Simulation summary

Compound & Space group & System & Functional & Remark & Energy of substitution [eV] \\
\hline
MgZnGe2O6 & R3 & F_O center (3-fold site), 1-in-24 replacement & SevenNet-l3i5+D3(BJ) (machine-learned potential) & - & 0.26 \\
MgInAlO4 (magnesium indium aluminum oxide) & R3m & Ge_Al center, 1-in-4 replacement & MACE-MPA-0 (machine-learned potential) & - & 4.59 \\
Zr4Al2CS & P-3m1 & P_C center, 1-in-4 replacement & PET-OMAD-S (machine-learned potential) & - & -0.36 \\
TaNbO5 (tantalum niobium oxide) & Pmm2 & Hf_Nb center (site 1 of 2), 1-in-4 replacement & DFT-PBE & doubtful & -0.62 \\
CdSiH6 & R-3 & Ga substituting for Si, 1 in 4 & PET-OMat-S (machine-learned potential) & - & 1.07 \\
YAuO2 (yttrium gold oxide) & P63/mmc & H_O center, (0001)-oriented, in-plane biaxial strain of -1.5%, 1 of 16 sites doped & DFT-PBE & - & 4.70 \\
Pb4S3Se & R-3m & As substituting for S (site 2 of 2), 1 in 12 & DFT-PBE & - & 1.66 \\
Y2Ti2GeSi & P4mm & Sn substituting for Ge, 1 in 4 & DFT-PBE & doubtful: it includes the strain energy of another functional's geometry & 0.72 \\
antifluorite Ir2P & - & Se_P center, 1-in-8 replacement & DFT-PBE & - & 2.87 \\
GeSb2Se4 & R3m & Bi_Se center (next to 3 Ge), 1-in-16 replacement & rev-vdW-DF2 & - & 1.05 \\
Si7Ge & P-43m & P_Ge center, 1-in-4 replacement & DFT-r2SCAN & - & 0.25 \\
HfWO5 (hafnium tungsten oxide) & Pmma & Ta_W center, 1-in-4 replacement & PET-OMAD-S (machine-learned potential) & - & -1.10 \\
tetragonal SrHfO3 & I4/mcm & Ba substituting for Sr, 1 in 8 & DFT-PBE & doubtful & 0.10 \\
GeSb2S2Te2 & R3m & Sn_Ge center, 1-in-4 replacement & rev-vdW-DF2 & - & -0.33 \\
Ge7Si5 & P1 & Bi substituting for Ge (next to 3 Ge and 1 Si), 1 in 21 & r²SCAN+rVV10 & doubtful: it includes the strain energy of another functional's geometry & 1.63 \\
NbWMo2Se8 (niobium tungsten molybdenum selenide) & P-6m2 & Bi_Se center (site 4 of 4), 1-in-24 replacement & PET-OMat-S (machine-learned potential) & doubtful: it includes the strain energy of another functional's geometry & 1.93 \\
LiAgCl2 (lithium silver chloride) & I41/amd & Ni_Ag center, 1-in-8 replacement & SevenNet-l3i5 (machine-learned potential) & - & 0.74 \\
BiSb3Te6 & P1 & I_Te center (site 3 of 6), 1-in-18 replacement & PET-OMat-S+D3(BJ) (machine-learned potential) & - & -0.42 \\
MoRu7 & Cmm2 & W substituting for Mo, 1 in 4 & DFT-PBEsol & - & -0.02 \\
Cu2GaScO4 (copper gallium scandium oxide) & P-3m1 & Si_Ga center, 1-in-4 replacement & DFT-PBEsol & - & -0.15 \\
Ta2SSe3 & P3m1 & As_Se center (site 3 of 3), 1-in-12 replacement & DFT (LDA) & doubtful: it includes the strain energy of another functional's geometry & 1.68 \\
Cr3Si-type Mo3Si & - & Bi_Si center, 1-in-8 replacement & DFT-PBEsol & doubtful: it includes the strain energy of another functional's geometry & 3.69 \\
TiCoNiSi6 (titanium cobalt nickel silicide) & P3m1 & Fe_Co center, 1-in-4 replacement & DFT-r2SCAN & - & 0.79 \\
MgZnCl4 (magnesium zinc chloride) & C2/m & In_Mg center, +1.6% biaxial strain in the (100) plane ({0001} of the parent hexagonal lattice), 1 in 6 substituted & MACE-MPA-0+D3(BJ) (machine-learned potential) & - & 2.92 \\